Calculated properties

We ran HSE12s on HfSSe [P3m1] (-1.5% biaxial strain in the (0001) plane) and found that its theoretical Eg is 1.15 eV.

We ran PBEsol on PtGa [P63/mmc] (on the lattice of PtSn) and found that its electron-phonon resistivity at 300 K is 15.8 uOhm cm.

When RbAlMo2O8 [P-3m1] is calculated with HSE12s, the theoretical smallest valence-to-conduction band gap at the same k-point is 5.632 eV.

When CrWN2 [Pmm2] is calculated with r2SCAN (remark: without LO-TO splitting), the top zone-centre optical mode is 652 cm^-1.